When Na4 P2 Ra1 (R-3m, #166) (-3% uniaxial deformation along [1-100], cell otherwise fixed) is calculated with DFT-HSE06, the lowest optical phonon frequency at Γ (imaginary shown as negative) is 56.29 cm-1.
When cubic tin dioxide (Pa-3, #205) is calculated with DFT (LDA), the lowest optical phonon frequency at Γ (imaginary shown as negative) is 114.7 cm-1.
When Hg1 K1 P1 Rb1 (P6_3mc, #186) is calculated with DFT-r2SCAN, the V/N is 31 A^3/atom.
When Al7 Ru1 (Cmmm, #65) is calculated with DFT-PBEsol, the Debye temperature ΘD from the average sound velocity is 429.7 K.
We ran DFT-r2SCAN on Mg3 O4 Zn1 (Pmmm, #47) and found that its calculated Eg is 3.8 eV.
When Cd2 Mg1 Te5 Zn2 (I-4m2, #119) is calculated with DFT-PBEsol, the V/N is 31 A^3/atom.
We ran DFT-PBEsol on CdZr2N (R3m) (remark: without LO-TO splitting) and found that its highest Γ-point phonon frequency is 535 cm-1.
When Fe2 In1 Y3 (P4/mmm, #123) is calculated with DFT-HSE06 (remark: doubtful: it relaxed to a cell whose proportions differ from the given one's by over 8%), the E_f is -0.2 eV atom⁻¹.
When Ag1 F6 Ti1 (P-1, #2) (biaxial ε∥ = +0.5%, (001) plane) is calculated with MACE-MPA-0 (machine-learned potential), the lowest optical phonon frequency at Γ (imaginary shown as negative) is 41.06 cm-1.
When Au1 Mn1 O2 (C2/m, #12) is calculated with PBEsol+DMFT (remark: not the ground state), the largest local d moment surviving at long times in the paramagnet is 3.915 μB and the maximum equal-time d-shell moment is 3.989 μB.
We ran DFT (LDA) on Mo1 Si2 Ti3 (Fmm2, #42) ([010] axis strained uniaxially by +2%) and found that its electronic density of states near the Fermi level (within about 0.2 eV) is 0.758 states/eV per atom, its strain energy Es is 5.278 meV per atom and its uniaxial stress (+ tensile, − compressive) is 5.674 GPa.
We ran mBEEF on Mg1 O6 Zn5 (P-3m1, #164) ([0001] axis strained uniaxially by +1%) (remark: doubtful: the cell may not be fully relaxed) and found that its strain energy Es is 1.636 meV per atom and its uniaxial stress (+ tensile, − compressive) is 2.307 GPa.
We ran DFT-r2SCAN on Au1 Bi1 Cs1 K1 (Ama2, #40) and found that its V/N is 41 A^3/atom.
We ran DFT-PBEsol on WC (tungsten carbide) (Cmcm, #63) (in the unit cell of WB) and found that its electronic density of states near the Fermi level (within about 0.2 eV) is 0.453 states/eV per atom and its ⟨vF⟩ is 6.111 10⁵ m/s.
When Al3 As4 In2 N1 (Imm2, #44) is calculated with DFT-PBEsol, the V/N is 22 A^3/atom.
When C1 Hf1 S1 V1 (P-6m2, #187) (in the unit cell of HfNbCS) is calculated with DFT-HSE06, the calculated Eg is 0.0 eV.
When Ag1 F6 Fr2 Ga1 (Fm-3m, #225) is calculated with DFT (LDA), the calculated Eg is 2.4 eV.
We ran r2SCAN+rVV10+SOC on Al1 B2 Ga2 P5 (R3m, #160) and found that its hole effective mass mh* harmonically averaged over directions is 0.295 mₑ.
When SrBaPCl (P3m1) is calculated with mTASK (remark: doubtful), the hole effective mass mh* harmonically averaged over directions is 3.094 mₑ.
We ran DFT-PBEsol on Cu2 La1 O6 Y1 (R32, #155) (remark: doubtful: the cell and its end members may not have kept one structure) and found that its mixing enthalpy with respect to R-3c LaCuO3 and R-3c YCuO3 is 10.18 meV per atom.
We ran DFT-r2SCAN on As1 Ga2 P1 (Cm, #8) and found that its longitudinal wave speed cL in a polycrystal is 5.589 km/s, its aggregate shear-wave velocity VS is 3.290 km/s and its Debye temperature ΘD from the average sound velocity is 390.7 K.
When Au2 Ti3 Zr3 (R32, #155) is calculated with rev-vdW-DF2, the electronic density of states near the Fermi level (within about 0.2 eV) is 1.016 states/eV per atom.
We ran DFT-HSE06 on Cu1 Ir2 Rh1 (Pmm2, #25) and found that its calculated Eg is 0.0 eV.
When Al3 Pt1 Rh1 Ru1 (Amm2, #38) (biaxial ε∥ = -3%, (001) plane) is calculated with r2SCAN+SOC, the electronic density of states near the Fermi level (within about 0.2 eV) is 0.195 states/eV per atom.